Task: estimate the EV93 result for carbon at the oxygen position (C_{O}) (site 3 of 4) in CaAl2O4 in P21/m, #11 (12.5% C).
Answer: net spin moment of the cell 1.999 μB and largest spin moment on one atom 0.742 μB

Task: estimate the r2SCAN result for arsenic at the oxygen position (As_{O}) in delafossite YCuO2 in R-3m, #166 (1 in 14).
Answer: net spin moment of the cell 1 μB and largest spin moment on one atom 0.217 μB

Task: estimate the WC result for a neutral arsenic vacancy defect (v_{As}) (site 5 of 5) in Ga4Al2PAs5 in Pm, #6 (24-atom cell) (remark: doubtful: the moment doesn't fit the electron count, so bands are partly filled on this k-mesh).
Answer: net spin moment of the cell 0.612 μB and largest spin moment on one atom 0.045 μB

Task: estimate the r2SCAN result for germanium at the gallium position (Ge_{Ga}) in NaGaTe2 in I-42d, #122 (1 in 8).
Answer: net spin moment of the cell 0.999 μB and largest spin moment on one atom 0.129 μB

Task: estimate the r²SCAN+D3(BJ)-ATM result for carbon at the sulfur position (C_{S}) in Ag4TeO4S in P213, #198 (1 in 4) (remark: doubtful: the moment doesn't fit the electron count, so bands are partly filled on this k-mesh).
Answer: net spin moment of the cell 1.783 μB and largest spin moment on one atom 0.179 μB

Q: What does PBEsol give for carbon at the oxygen position (C_{O}) (3-fold site) in M-YTaO4 (3.12% C)?
A: The net spin moment of the cell is 2 μB and the largest spin moment on one atom is 0.927 μB.

Task: estimate the r2SCAN result for nickel at the copper position (Ni_{Cu}) in Sr2CuCrO3S in P4/nmm, #129 (25% Ni).
Answer: net spin moment of the cell 13 μB and largest spin moment on one atom 2.440 μB

Q: What does SCAN+rVV10 give for Er substituting for Y in YRhH6 in R-3m (1 in 4)?
A: The net spin moment of the cell is 3 μB and the largest spin moment on one atom is 3.077 μB.

Task: estimate the vdW-DF2 result for Cu substituting for Pb in β-PbO2 in P42/mnm (1 in 8) (remark: doubtful: the run may have ended in a false, metastable or unconverged electronic or spin state).
Answer: net spin moment of the cell 0.001 μB and largest spin moment on one atom 0.000 μB

Q: What does r2SCAN give for cobalt at the ruthenium position (Co_{Ru}) in FeSi-type RuSi (1 in 16)?
A: The net spin moment of the cell is 1.068 μB and the largest spin moment on one atom is 1.195 μB.

Task: estimate the r²SCAN+rVV10 result for the neutral oxygen interstitial (O_{i}) in Pt3Ni5 in Cmmm, #65 (32-atom cell) (remark: doubtful).
Answer: net spin moment of the cell 22.44 μB

Task: estimate the SOGGA11 result for a neutral tin vacancy defect (v_{Sn}) in SnSi2N4 in Cc, #9 (28-atom cell).
Answer: net spin moment of the cell 4 μB and largest spin moment on one atom 0.589 μB

Q: What does r²SCAN+rVV10 give for a neutral rubidium vacancy defect (v_{Rb}) in Rb2ScInBr6 in R-3, #148 (30-atom cell)?
A: The net spin moment of the cell is 1 μB and the largest spin moment on one atom is 0.349 μB.

Task: estimate the PBEsol result for a neutral aluminum vacancy defect (v_{Al}) in a sheet of AlGeTe3 (40-atom cell) (remark: doubtful: the moment doesn't fit the electron count, so bands are partly filled on this k-mesh).
Answer: net spin moment of the cell 2 μB and largest spin moment on one atom 0.133 μB

Task: estimate the PBEsol result for a neutral strontium-on-lanthanum antisite (Sr_{La}) in SrLa2Ni9 in R-3m, #166 (36-atom cell) (remark: doubtful).
Answer: net spin moment of the cell 3.871 μB

Task: estimate the r²SCAN+D3(BJ) result for germanium at the bismuth position (Ge_{Bi}) (6-fold site) in Bi2Se2ClI in P3m1, #156 (1 in 8).
Answer: net spin moment of the cell 1 μB and largest spin moment on one atom 0.233 μB

Q: What does r2SCAN give for carbon at the nitrogen position (C_{N}) (site 3 of 7) in Sc4In3N7 in Imm2, #44 (1 in 14) (remark: doubtful: the moment doesn't fit the electron count, so bands are partly filled on this k-mesh)?
A: The net spin moment of the cell is 0.750 μB and the largest spin moment on one atom is 0.293 μB.

Q: What does LDA give for Br substituting for Cl (3-fold site) in Na2Mn3Cl8 in R-3m (1 in 16)?
A: The net spin moment of the cell is 30 μB and the largest spin moment on one atom is 4.306 μB.

Task: estimate the r2SCAN result for bismuth at the tin position (Bi_{Sn}) in Sn6SiO8 in F-43m, #216 (8.33% Bi).
Answer: net spin moment of the cell 1 μB and largest spin moment on one atom 0.128 μB

Task: estimate the PBEsol result for a neutral tellurium vacancy defect (v_{Te}) in Cs3TeO4F in P-43m, #215 (36-atom cell).
Answer: net spin moment of the cell 6 μB and largest spin moment on one atom 1.379 μB

Task: estimate the TPSSh result for gallium at the tin position (Ga_{Sn}) (site 2 of 2) in Sn2BiTaO6 in R3, #146 (1 in 8).
Answer: net spin moment of the cell 1 μB and largest spin moment on one atom 0.348 μB

Task: estimate the PBEsol result for Cu substituting for Mg (5-fold site) in Mg3BN3 in P4/mmm (1 in 24) (remark: doubtful).
Answer: net spin moment of the cell 0.333 μB and largest spin moment on one atom 0.152 μB

Q: What does BEEF-vdW give for Sn substituting for Pt in L12 Fe3Pt in Pm-3m (1 in 8) (remark: doubtful)?
A: The net spin moment of the cell is 63.32 μB.

Q: What does r²SCAN+D3(BJ) give for P substituting for Te (next to 1 Cd and 3 Hg) in Cd3HgS2Te2 in R3m (1 in 8) (remark: doubtful: the moment doesn't fit the electron count, so bands are partly filled on this k-mesh)?
A: The net spin moment of the cell is 0.556 μB and the largest spin moment on one atom is 0.062 μB.

Task: estimate the r²SCAN+D3(BJ) result for antimony at the hafnium position (Sb_{Hf}) in MgV2HfO6 in R3, #146 (1 in 4).
Answer: net spin moment of the cell 17 μB and largest spin moment on one atom 2.026 μB

Q: What does r2SCAN give for a neutral As vacancy (site 1 of 4) in Ga4BAs4Sb in R3m (40-atom cell) (remark: doubtful: the moment doesn't fit the electron count, so bands are partly filled on this k-mesh)?
A: The net spin moment of the cell is 0.670 μB and the largest spin moment on one atom is 0.064 μB.

Task: estimate the WC result for aluminum at the titanium position (Al_{Ti}) in TiSiO4 in F-43m, #216 (1 in 4).
Answer: net spin moment of the cell 0.979 μB and largest spin moment on one atom 0.077 μB

Q: What does r²SCAN+D4 give for In substituting for Ca in a sheet of CaTlBr3 (1 in 6)?
A: The net spin moment of the cell is 1 μB and the largest spin moment on one atom is 0.387 μB.

Q: What does r²SCAN+rVV10 give for selenium at the chlorine position (Se_{Cl}) in LiH2OCl in Pmma, #51 (1 in 8)?
A: The net spin moment of the cell is 1 μB and the largest spin moment on one atom is 0.460 μB.

Task: estimate the r2SCAN result for Ge substituting for Mo in CaMoO4 in C2/c (1 in 4).
Answer: net spin moment of the cell 2 μB and largest spin moment on one atom 0.645 μB

Q: What does LDA give for Cr substituting for V in A15 V3Au in Pm-3n (1 in 24) (remark: doubtful)?
A: The net spin moment of the cell is 1.029 μB.

Q: What does PBEsol give for nitrogen at the oxygen position (N_{O}) in GdNiO3 in R-3c, #167 (16.7% N) (remark: doubtful)?
A: The net spin moment of the cell is 13.39 μB.